Q: What does r2SCAN+SOC give for the point defect Zr_Hf (site 1 of 2) in CaHf3N4 (P6_3/mmc) (doped with 5.56% zirconium)?
A: The density of states within about 0.4 eV of the Fermi level is 0.227 states/eV per atom.

Q: What does HSE06 hybrid DFT give for SSn3Zr5 (P6_3/mcm)?
A: The density of states within about 0.4 eV of the Fermi level is 0.370 states/eV per atom.

Q: What does DFT (PBEsol) give for GaPt4SnY4 (P4/m)?
A: The density of states within about 0.4 eV of the Fermi level is 0.583 states/eV per atom.

Task: estimate the DFT-LDA result for C2NTi6 (P4_2/mnm).
Answer: density of states within about 0.4 eV of the Fermi level 0.631 states/eV per atom

Q: What does vdW-DF give for AgBaNb6O9 (I2_12_12_1) (widely separated impurity pair)?
A: The density of states within about 0.4 eV of the Fermi level is 0.358 states/eV per atom.

Q: What does r2SCAN meta-GGA give for a neutral Ga vacancy (site 1 of 5) in Ca2Ga7Ge (P-4m2) (30-atom cell)?
A: The density of states within about 0.4 eV of the Fermi level is 0.266 states/eV per atom.

Task: estimate the r2SCAN meta-GGA result for the point defect Cr_Nb in NbNi4Rh (F-43m) (1 in every 4 substituted).
Answer: density of states within about 0.4 eV of the Fermi level 1.070 states/eV per atom, spin polarisation near the Fermi level -24.42 %, net spin moment of the cell 10.42 μB and largest spin moment on one atom 3.131 μB

Q: What does HSE06 hybrid DFT give for a neutral Nb interstitial in Nb10Si7 (P-31m) (34-atom cell) (remark: doubtful: the average over energy may be far from the value at the Fermi level itself, and can even change the other way)?
A: The density of states within about 0.4 eV of the Fermi level is 0.392 states/eV per atom.

Task: estimate the r2SCAN+SOC result for the neutral point defect Xe_i in PtSr2Zn7 (P-4m2) (30-atom supercell).
Answer: density of states within about 0.4 eV of the Fermi level 0.421 states/eV per atom

Task: estimate the SCAN result for the point defect In_Si (site 4 of 4) in GeSi2Sn2 (Imm2) (doped with 12.5% indium).
Answer: density of states within about 0.4 eV of the Fermi level 0.136 states/eV per atom

Task: estimate the r2SCAN-L result for Rh substituting for Nb in NbO (Pm-3m) (8.33% Rh).
Answer: density of states within about 0.4 eV of the Fermi level 0.405 states/eV per atom, spin polarisation near the Fermi level 0.58 %, net spin moment of the cell 1.103 μB and largest spin moment on one atom 0.914 μB

Q: What does r2SCAN+D3(BJ)-ATM give for the neutral point defect v_Pd (site 1 of 4) in AuPd9Sn2 (P4/mmm) (24-atom supercell)?
A: The density of states within about 0.4 eV of the Fermi level is 0.666 states/eV per atom.

Task: estimate the r2SCAN+rVV10+SOC result for the point defect Sb_Sn (next to 4 Hf, 4 Nb and 1 Zr) in HfNb2Sn2Zr (I4mm) (1 in every 10 substituted).
Answer: density of states within about 0.4 eV of the Fermi level 0.496 states/eV per atom

Task: estimate the HSE06 hybrid DFT result for CNSc4Se2 (P2/m).
Answer: density of states within about 0.4 eV of the Fermi level 0.235 states/eV per atom

Task: estimate the LAK result for a neutral H interstitial in Sc3SiS2 (Immm) (30-atom cell).
Answer: density of states within about 0.4 eV of the Fermi level 0.308 states/eV per atom

Q: What does DFT (PBEsol) give for Au2Cu4Pd (P-4m2)?
A: The density of states within about 0.4 eV of the Fermi level is 0.300 states/eV per atom and the energy of mixing from PdAu6 and PdCu6 in the P4/mmm structure is -46.49 meV/atom.